Calculated properties

| crystal | space group | system | theory | remark | result |
|---|---|---|---|---|---|
| c-silicon | - | Pt_Si–Al_Si center, net spin 1 μB at charge 0 and 0 μB at charge -1 | DFT-HSE06 | the spin is unsure | mass-weighted displacement ΔQ between the charge states (0/-1) 2.58 amu^½ Å; largest displacement of an atom between the charge states (0/-1) 0.14 Å |
| copper (Cu) | Fm-3m | Ta-Ta pair (Ta on Cu's site), 108-site supercell, 2.68 Å apart, on lattice sites 2.53 Å apart, sharing 4 host neighbours | RPBE on rescaled r2SCAN geometries | the same calculation in r2SCAN missed its lab check on indium's pairs in Cu and Ag; the interaction reaches far, so further shells and periodic images may matter | binding energy (positive if they attract) 0.301 eV |
| gas-phase dissociation Mg(iPr)2 → Mg(iPr) + iPr | - | - | ωB97M-V//ωB97X-D3(BJ) | not checked against measurements | bond dissociation energy at 0 K 2.10 eV |
| an O vacancy with added F near the interface of monoclinic HfO2(001) on amorphous SiO2 | - | 5.9 Å into the monoclinic HfO2 from interface 1 | TASK | one site in one model; the same calculation in HSE06 missed its lab check | transition level above valence band of monoclinic HfO2 (+1/0) 5.17 eV; transition level above valence band of monoclinic HfO2 (0/-1) 5.31 eV |